Compound	Symmetry	Theory	Computed largest eigenvalue gap in the neighborhood of the Fermi level [eV]	Computed HOMO-LUMO energy gap ΔE_HL [eV]	measured
orthorhombic La3NbO7	No. 20	HSE06 hybrid DFT	4.494	4.494	La3NbO7 (phase not stated): band gap 3.9 eV (powder)